rMS-RPBEl run on ZnPd2Ag [#225], keeping the MgPd2Zn lattice finished: DOS near E_F (about ±0.2 eV) = 0.191 states/eV per atom, average band velocity magnitude at E_F = 9.368 10⁵ m/s
HSE12s run on Mg3Rh2 [#164], keeping the Rh2In3 lattice finished: DOS near E_F (about ±0.2 eV) = 0.264 states/eV per atom
AM05 run on ordered LaTiHf0.5Zr0.5Pt2 [#21], keeping the La2Sc2HfZrPt4 lattice finished: DOS near E_F (about ±0.2 eV) = 0.808 states/eV per atom
DFT-PBEsol run on YTi2Ru3 [P4/mmm] finished: DOS near E_F (about ±0.2 eV) = 0.382 states/eV per atom
DFT-PBEsol run on CuRuW [#107], biaxially strained by +2% in the (110) plane, cell otherwise fixed finished: DOS near E_F (about ±0.2 eV) = 0.980 states/eV per atom, average band velocity magnitude at E_F = 2.048 10⁵ m/s, ΔE vs. the undeformed cell = 20.08 meV per atom, average in-plane stress (tensile positive) = 11.37 GPa
DFT (r2SCAN) run on InMg5 [#38] finished: DOS near E_F (about ±0.2 eV) = 0.399 states/eV per atom, G_H = 19.60 GPa, Hill-averaged Young's modulus = 50.90 GPa, Poisson's ratio from the Hill-averaged bulk and shear moduli = 0.299, longitudinal sound velocity v_l (polycrystalline) = 4.857 km/s, transverse wave speed c_T in a polycrystalline solid = 2.602 km/s
DFT-PBEsol run on Al6Ag2NiMo [#38], under 6 GPa finished: DOS near E_F (about ±0.2 eV) = 0.323 states/eV per atom
DFT (r2SCAN) run on MoTaS2Se2, freestanding sheet, uniaxial strain of +1% parallel to the shortest primitive vector finished: DOS near E_F (about ±0.2 eV) = 0.437 states/eV per atom, ΔE vs. the undeformed cell = 1.124 meV per atom, uniaxial stress (tension positive) = 1.094 N/m